At the r²SCAN+rVV10 level, the (001) surface of Tl4Sb4TeS7 (P1) shows a specific surface energy of 0.27 J m-2.

At the DFT-r2SCAN level, La4Tc3O12(0001) surface (R-3) shows a specific surface energy of 0.93 J m-2.

At the DFT-r2SCAN level, NaLaTc2O6(011) surface (Pmc21) shows a specific surface energy of 1.28 J m-2.

According to r²SCAN+rVV10, the (001) surface of C9S (C2/m) has a specific surface energy of 0.23 J m-2.

According to DFT-r2SCAN, NbVAsP(011) surface (P21/m) has a specific surface energy of 1.46 J m-2.

According to DFT-PBEsol, the (10-11) surface of Bi3RhZrIr3O14 (R-3m) has a specific surface energy of 1.09 J m-2.

According to DFT-r2SCAN, Cs12Ag2S5(107) surface (I4/mmm) has a specific surface energy of 0.15 J m-2.

According to DFT-PBEsol, MgVMo3N6(10-12) surface (P-6c2) has a specific surface energy of 2.24 J m-2.

At the DFT-r2SCAN level, CsAuGeS4(112) surface (P42/mnm) (remark: may be polar) shows a specific surface energy of 0.26 J m-2.

At the DFT-r2SCAN level, Li2Sc3P3S(0001) surface (R3m) shows a specific surface energy of 0.49 J m-2.

According to r²SCAN+rVV10, defect stannite ZnGa2Se4(103) surface has a specific surface energy of 0.57 J m-2.

At the DFT-r2SCAN level, Ca4Y2Mn3Al9(110) surface (C2/m) shows a specific surface energy of 1.14 J m-2.

At the DFT-PBEsol level, V2Fe4BeSi(110) surface (P4/mmm) (NSP calculation) shows a specific surface energy of 3.76 J m-2.

At the DFT-r2SCAN level, Co6Si2B(20-21) surface (P-62m) shows a specific surface energy of 2.35 J m-2.

According to DFT-r2SCAN, Fe9Si(121) surface (I41/a) has a specific surface energy of 2.50 J m-2.

At the DFT-r2SCAN level, MnCo3(112) surface (P4/mmm) shows a specific surface energy of 2.62 J m-2.

According to DFT-r2SCAN, the (310) surface of Cs2AgSb (Cmcm) (remark: perhaps lowered by a distortion) has a specific surface energy of 0.21 J m-2.

At the r²SCAN+rVV10 level, Cs2TiS3(221) surface (Cmcm) shows a specific surface energy of 0.35 J m-2.

At the DFT-r2SCAN level, the (211) surface of LiTaNb2N4 (Pmma) shows a specific surface energy of 2.16 J m-2.

At the DFT-r2SCAN level, wurtzite-derived Mg2SbN3(100) surface shows a specific surface energy of 1.41 J m-2.

At the DFT-r2SCAN level, Pt5Cd4In8(010) surface (Amm2) shows a specific surface energy of 0.67 J m-2.

At the DFT-r2SCAN level, BiTi11N11(001) surface (I4/mmm) shows a specific surface energy of 0.09 J m-2.

At the DFT-r2SCAN level, MnIrBe2(111) surface (Fm-3m) shows a specific surface energy of 2.30 J m-2.

At the r²SCAN+rVV10 level, K7Ti8Te16(0001) surface (R-3m) shows a specific surface energy of 0.42 J m-2.

According to r²SCAN+rVV10, Cs2BaTiSe5(010) surface (Pnma) has a specific surface energy of 0.22 J m-2.

According to r²SCAN+rVV10, AgInSe2(01-12) surface (P3m1) has a specific surface energy of 0.42 J m-2.

At the DFT-r2SCAN level, the (311) surface of La3Ru2In3 (C2/m) shows a specific surface energy of 0.88 J m-2.

At the DFT-r2SCAN level, SrIn2Ge6As2(10-13) surface (P-3m1) shows a specific surface energy of 0.72 J m-2.

At the DFT-r2SCAN level, Gd5Ru2O12(11-2) surface (C2/m) shows a specific surface energy of 1.03 J m-2.

At the DFT-r2SCAN level, BaSiN2(010) surface (Cmce) shows a specific surface energy of 0.52 J m-2.

According to DFT-r2SCAN, HfMn2B4(110) surface (Immm) has a specific surface energy of 2.51 J m-2.

According to r²SCAN+rVV10, Re3Se4F(110) surface (C2/m) (remark: may be polar) has a specific surface energy of 0.41 J m-2.